α-cristobalite SiO2(101) with 4.9 single silanols per nm², N atom (in C6H18HfMgN3O; bonded to 2 C, Hf and Mg) of the adsorbed product of the step Mg-O-H* + Hf(NMe2)4 → Mg-O-Hf(NMe2)3* + HNMe2 (earlier: MgCp2 binds at O-H and loses Cp as CpH, then H2O replaces the grafted group's Cp with OH, releasing CpH), coverage 0.61 per nm² by PBEsol ΔSCF on r2SCAN+rVV10 geometries (remark: not checked against measurements; the product may have lower forms) → N 1s XPS peak shift in binding energy, with N bonded to 2 C and one Hf in vapor-phase Hf(NMe2)4 set to zero 0.94 eV
beta-Si3N4 (P63/m), C on Si's site next to C on Si's site, charge -2, atom: N with 2 C at 1.45 Å and 1 Si at 1.79 Å, 1.5 Å from the defect by r2SCAN ΔSCF (remark: such values missed their lab check) → ΔEB(N 1s) relative to the same site in the perfect lattice -0.12 eV, ΔEB(N 1s) relative to the perfect-crystal N site average -0.02 eV, N 1s initial-state CLS vs. the equivalent site in defect-free bulk 0.08 eV, ΔEB(N 1s) due to final-state effects (vs. the same site in the pristine host) -0.20 eV